{"formula": "Pd(111) on YF3(010) (β-YF3 structure)", "xc": "r²SCAN+rVV10", "separation between the metal and substrate slabs [Å]": 2.38}
{"formula": "Cu₃Au(111) on MgO(001) (rock salt type)", "xc": "r²SCAN+rVV10", "separation between the metal and substrate slabs [Å]": 2.70}
{"formula": "CoAl(110) on Al₂O₃(011̄2) (corundum structure)", "xc": "r²SCAN+rVV10", "separation between the metal and substrate slabs [Å]": 1.96}
{"formula": "In(101) on Sr-terminated SrZrO₃(101) (orthorhombic perovskite type)", "xc": "r²SCAN+rVV10", "separation between the metal and substrate slabs [Å]": 2.76}
{"formula": "Cu₃Au(111) on Al₂O₃(0001) (corundum structure)", "xc": "r²SCAN+rVV10", "separation between the metal and substrate slabs [Å]": 2.04}
{"formula": "Sb(0001) on MgF2(110) (rutile structure)", "xc": "r²SCAN+rVV10", "separation between the metal and substrate slabs [Å]": 2.53}
{"formula": "Ni(111) on ZrO₂(111) (baddeleyite structure)", "xc": "r²SCAN+rVV10", "separation between the metal and substrate slabs [Å]": 1.57}
{"formula": "Ni(111) on Si-terminated Mo₃Si(110) (A15 type)", "xc": "r²SCAN+rVV10", "separation between the metal and substrate slabs [Å]": 1.68}